DFT-r2SCAN gives LaPdGe (Imm2, no. 44) a magnetic moment of 0.00 μB/atom.
r2SCAN+rVV10 gives antiperovskite Ca₃PN (Pnma, no. 62) a magnetic moment of 0.00 μB/atom.
r2SCAN+rVV10 predicts that Th3SnB (Pm-3m) has a magnetic moment of 0.00 μB/atom.
r2SCAN+rVV10 predicts that β-lead phosphate has a magnetic moment of 0.00 μB/atom.
DFT-r2SCAN predicts that Nb₃B₃C (Cmcm, no. 63) has a magnetic moment of 0.00 μB/atom.
DFT-r2SCAN predicts that RaPtSi (P21/c) has a magnetic moment of 0.00 μB/atom.
r2SCAN+rVV10 gives β-beryllium oxide a magnetic moment of 0.00 μB/atom.
optB86b-vdW predicts that ZrTe₂Se (P2₁/m, no. 11) has a magnetic moment of 0.00 μB/atom.
r2SCAN+rVV10 gives tetragonal scheelite BiVO4 (I41/a) a magnetic moment of 0.00 μB/atom.
DFT-r2SCAN predicts that yttrium oxycarbonate (Cmcm, no. 63) has a magnetic moment of 0.00 μB/atom.
DFT-r2SCAN predicts that Ho₂LuNi₂ (P4/mbm, no. 127) (remark: 4f moments left out) has a magnetic moment of 0.00 μB/atom.
r2SCAN+rVV10 predicts that LaInF₆ (P2₁/m, no. 11) has a magnetic moment of 0.00 μB/atom.